Calculations on diffusion of the Si self-interstitial along the coincidence interface of tetragonal MoSi2(110) with TiN(001) (matched at 6:12 surface cells, rotated by 1.7°, TiN strained by 2.7% and -3.8%) with RPBE (remark: the same calculation in r2SCAN missed its lab check; an idealized interface) yield an energy of the defect at the boundary minus that of the same defect in bulk MoSi2 of -3.50 eV.